DFT results

## amorphous InGaZnO4 of low density (5.53 g/cm³), Zn atom (neighbours O at 1.87 and 1.98 Å; nearest metal Ga at 2.96 Å; 1.67 Å from the defect) with the most spin in its sphere at an O vacancy (charge +1; the missing O was bonded to 2 In, 1 Ga and 1 Zn; nearest metals Zn at 1.7 Å, Ga at 1.9 Å, In at 2.3 Å, In at 2.7 Å and Zn at 3.8 Å)
HSE06 on r²SCAN geometries results
remark: not checked against measurements; a learned potential made the glass; the isotropic part lacks core polarization; this form is never the stable one in HSE06
isotropic ⁶⁷Zn hyperfine coupling: 439 MHz
principal ⁶⁷Zn hyperfine value (smallest in size): 428 MHz
principal ⁶⁷Zn hyperfine value (middle in size): 428 MHz
principal ⁶⁷Zn hyperfine value (largest in size): 461 MHz

## amorphous gallium-zinc oxide (1:5 Ga:Zn), Zn atom (neighbours O at 1.96, 2.01 and 2.06 Å; nearest metal Zn at 2.77 Å; 3.25 Å from the defect) with the most spin in its sphere at an O vacancy holding one H (charge 0; as H on metal; the missing O was bonded to 4 Zn; nearest metals Zn at 1.8 Å, Zn at 1.8 Å, Zn at 2.2 Å, Zn at 2.7 Å and Zn at 3.3 Å)
HSE06 on r²SCAN geometries results
remark: not checked against measurements; a learned potential made the glass; it may ionize in a larger cell; the isotropic part lacks core polarization; this form is never the stable one in HSE06
isotropic ⁶⁷Zn hyperfine coupling: 409 MHz
principal ⁶⁷Zn hyperfine value (smallest in size): 397 MHz
principal ⁶⁷Zn hyperfine value (middle in size): 399 MHz
principal ⁶⁷Zn hyperfine value (largest in size): 431 MHz

## amorphous phase of In-Ga-Zn-O with 1:3:6 cation stoichiometry, Zn atom (neighbours O at 1.88, 1.88 and 1.90 Å; nearest metal Zn at 2.80 Å; 1.69 Å from the defect) at an O vacancy holding one H (charge 0; as H on metal; the missing O was bonded to 1 Ga and 3 Zn; nearest metals Zn at 1.6 Å, Zn at 1.7 Å, Zn at 1.8 Å, Zn at 3.5 Å and Zn at 3.5 Å)
HSE06 on r²SCAN geometries results
remark: not checked against measurements; a learned potential made the glass; the isotropic part lacks core polarization; this form is never the stable one in HSE06
isotropic ⁶⁷Zn hyperfine coupling: -8.2 MHz
principal ⁶⁷Zn hyperfine value (smallest in size): -1.7 MHz
principal ⁶⁷Zn hyperfine value (middle in size): -10.4 MHz
principal ⁶⁷Zn hyperfine value (largest in size): -12.6 MHz

## amorphous gallium-zinc oxide (1:1 Ga:Zn), Zn atom (neighbours O at 1.87, 1.92 and 1.97 Å; nearest metal Ga at 2.90 Å; 2.08 Å from the defect) at an O vacancy (charge +1; the missing O was bonded to 1 Ga and 2 Zn; nearest metals Ga at 1.8 Å, Zn at 2.1 Å, Zn at 2.2 Å, Ga at 2.9 Å and Ga at 3.3 Å)
LAK on r²SCAN geometries results
remark: not checked against measurements; a learned potential made the glass; the isotropic part lacks core polarization; this form is never the stable one in HSE06
isotropic ⁶⁷Zn hyperfine coupling: 169 MHz
principal ⁶⁷Zn hyperfine value (smallest in size): 159 MHz
principal ⁶⁷Zn hyperfine value (middle in size): 161 MHz
principal ⁶⁷Zn hyperfine value (largest in size): 187 MHz